DFT results

Calculations on the etch step (*Si)GeH3 → *SiH + GeH2(g) (GeH2 leaving; once the site has reacted with 2 H2) on Si0.5Ge0.5(100)-(2×1), with one H on each dimer atom (at the Ge that starts bonded to H at 1.53, H at 1.53, H at 1.54 and Si at 2.40 Å, whose 1.53 Å bond breaks, whose 2.40 Å bond breaks, 1.22 nm² cell) with r²SCAN+rVV10 (remark: one random arrangement of the alloy; the saddle covers only part of the step) yield an out-of-plane dipole change per cell at the transition state (relative to the surface before reaction, positive outwards) of 0.00 e Å, a Hirshfeld charge on the reacting Si atom at the transition state of 0.06 e, a Hirshfeld charge on the reacting Ge atom at the transition state of 0.12 e and a Hirshfeld charge on the reacting H atom at the transition state of -0.05 e.